First-principles data

Ag2ZnGa8 (#12) was studied in DFT-r2SCAN, where its interband ε2 (3 eV) equals 14 and its interband ε2 (5 eV) equals 3.2.
Within DFT-r2SCAN, ordered Hf1.5Zr0.5Ge (#42) is found to have an interband ε2 (3 eV) of 16 and an interband ε2 (5 eV) of 9.7.
YCu3Zn (#107) was studied in DFT-r2SCAN, where its interband ε2 (0.5 eV) equals 88, its interband ε2 (0.75 eV) equals 70, its interband ε2 (1 eV) equals 40, its interband ε2 (1.25 eV) equals 20, its interband ε2 (1.5 eV) equals 15 and its interband ε2 (2 eV) equals 7.4.
La12Ni6Ge (#204) was studied in DFT-r2SCAN, where its interband ε2 (3 eV) equals 13 and its interband ε2 (5 eV) equals 5.6.
CaNi2Ga2 (#129) was studied in DFT-r2SCAN, where its interband ε2 (0.5 eV) equals 115, its interband ε2 (0.75 eV) equals 58, its interband ε2 (1 eV) equals 32, its interband ε2 (1.25 eV) equals 23, its interband ε2 (1.5 eV) equals 17 and its interband ε2 (2 eV) equals 14.
Y2Ir6B (#225) was studied in DFT-r2SCAN, where its interband ε2 (0.5 eV) equals 35, its interband ε2 (0.75 eV) equals 41, its interband ε2 (1 eV) equals 38, its interband ε2 (1.25 eV) equals 31, its interband ε2 (1.5 eV) equals 18 and its interband ε2 (2 eV) equals 15.
YPdGa (#187) was studied in DFT-r2SCAN, where its interband ε2 (0.5 eV) equals 55, its interband ε2 (0.75 eV) equals 42, its interband ε2 (1 eV) equals 34, its interband ε2 (1.25 eV) equals 26, its interband ε2 (1.5 eV) equals 18 and its interband ε2 (2 eV) equals 13.
Within DFT-r2SCAN, VRh3 (Pm-3m) is found to have an interband ε2 (3 eV) of 23 and an interband ε2 (5 eV) of 6.0.
Within DFT-r2SCAN, Pd5PtAu2 (Pbam) is found to have an interband ε2 (3 eV) of 9.0 and an interband ε2 (5 eV) of 4.7.
Within DFT-r2SCAN, Y3Ag3Al8 (#71) is found to have an interband ε2 (3 eV) of 19 and an interband ε2 (5 eV) of 5.9.
Within DFT-r2SCAN, Sr2RhIrN2 (Pmmm) is found to have an interband ε2 (0.5 eV) of 22, an interband ε2 (0.75 eV) of 16, an interband ε2 (1 eV) of 9.0, an interband ε2 (1.25 eV) of 6.9, an interband ε2 (1.5 eV) of 6.9 and an interband ε2 (2 eV) of 4.0.
Within DFT-r2SCAN, TaGa3 (Imm2) is found to have an interband ε2 (3 eV) of 27 and an interband ε2 (5 eV) of 15.